Calculated properties

crystal	space group	case	functional	remark	result
restructured clean m-HfO<sub>2</sub>(001) after substituting 2 Br for each of 5.7 O atoms per nm²	-	reaction O(surface) + 2 HBr(g) → 2 Br(surface) + H2O(g), surface area of 1.05 nm² per cell	HSE06//r2SCAN+rVV10	not checked against measurements; a rebuilt layer, which a real surface needn't reach	mean reaction energy between zero coverage and this coverage -0.96 eV; mean energy of reaction for raising the coverage from 2.8 per nm² to this value -0.37 eV
ZrIrSi (zirconium iridium silicide)	Pnma, #62	relaxed using the r2SCAN functional, b the shortest axis and c the longest	r2SCAN + spin-orbit coupling	-	ballistic conductance per unit area across the (111) plane 0.387 ×10¹⁵ S/m²